Simulation summary

Within HSE06, the V_C[0] defect in Nb4InGaC2 (space group P-6m2, hexagonal) (32-atom cell, chemical potentials of the pure elements) (remark: doubtful: it includes the strain energy of another functional's geometry) is found to have a defect formation enthalpy ΔHf of 2.8 eV.

Within r2SCAN+rVV10, the Mn_i[0] defect in TlMnAsI6 (space group P312, trigonal) (27-atom cell, chemical potentials of the pure elements) (remark: doubtful: it includes the strain energy of another functional's geometry) is found to have a defect formation enthalpy ΔHf of -0.7 eV.

Within PET-OMAD-S (machine-learned potential), a neutral Zr-on-Y antisite in Y2ScZr3N6 (space group C2/m) (36-atom cell, from the pure elements) is found to have a defect formation enthalpy ΔHf of -0.1 eV.

The V_In[0] defect (site 1 of 3) in Sc2In3Ga3N8 (space group P3m1, trigonal) (48-atom cell, chemical potentials of the pure elements) was studied in r2SCAN, where its defect formation enthalpy ΔHf equals 6.3 eV.

The Vac_C[0] defect in V3SiC (space group Pnma, orthorhombic) (40-atom cell, chemical potentials of the pure elements) was studied in LDA (remark: doubtful: it includes the strain energy of another functional's geometry), where its defect formation enthalpy ΔHf equals 2.3 eV.

The Sc_La[0] defect in LaScZn4 (space group F-43m, cubic) (24-atom cell, chemical potentials of the pure elements) was studied in LDA (remark: doubtful: it includes the strain energy of another functional's geometry), where its defect formation enthalpy ΔHf equals 0.3 eV.

Within PET-OMAD-S (machine-learned potential), the V_S[0] defect (site 2 of 4) in Hf3NbS8 (space group P-3m1, trigonal) (36-atom cell, chemical potentials of the pure elements) (remark: doubtful: it includes the strain energy of another functional's geometry) is found to have a defect formation enthalpy ΔHf of 1.7 eV.

Within PBEsol, a neutral N vacancy (next to 3 Al and 1 Y) in YGaAl6N8 (space group P-42m) (32-atom cell, from the pure elements) is found to have a defect formation enthalpy ΔHf of 4.4 eV.

Within PBEsol, the V_Ba[0] defect in BaCoS2O8 (space group R-3, rhombohedral) (48-atom cell, chemical potentials of the pure elements) is found to have a defect formation enthalpy ΔHf of 7.5 eV.

The V_Mg[0] defect (11-fold site) in Mg4Au2Sn (space group R-3m, rhombohedral) (28-atom cell, chemical potentials of the pure elements) was studied in HSE06 (remark: doubtful: it includes the strain energy of another functional's geometry), where its defect formation enthalpy ΔHf equals 0.8 eV.

The V_Rb[0] defect in CsRbH2 (space group Cmmm, orthorhombic) (+1.2% biaxial (110) strain, 32-atom supercell, elemental reference states) was studied in LAK (remark: doubtful: it includes the strain energy of another functional's geometry), where its defect formation enthalpy ΔHf equals 2.7 eV.

Within PBEsol, the V_Ni[0] defect in ScNi2P2 (space group P-3m1, trigonal) (30-atom cell, chemical potentials of the pure elements) is found to have a defect formation enthalpy ΔHf of 1.8 eV.

Within MACE-MPA-0 (machine-learned potential), the V_Cs[0] defect in Cs2PbCl6 (space group P-3, trigonal) (27-atom cell, chemical potentials of the pure elements) is found to have a defect formation enthalpy ΔHf of 4.5 eV.

Within HSE06+D3(BJ), the V_Te[0] defect in Hg2TeBr3 (space group P21/c, monoclinic) (24-atom cell, chemical potentials of the pure elements) (remark: doubtful: it includes the strain energy of another functional's geometry) is found to have a defect formation enthalpy ΔHf of 1.4 eV.

Within LDA, the Al_Ga[0] defect (5-fold site) in Ba2AuGa3Al4 (space group P-4m2, tetragonal) (30-atom cell, chemical potentials of the pure elements) (remark: doubtful: it includes the strain energy of another functional's geometry) is found to have a defect formation enthalpy ΔHf of 0.4 eV.

A neutral Pt vacancy in Hf2V3Pt (space group R-3m) (24-atom cell, from the pure elements) was studied in TM (remark: doubtful: the cell isn't fully relaxed), where its defect formation enthalpy ΔHf equals 5.7 eV.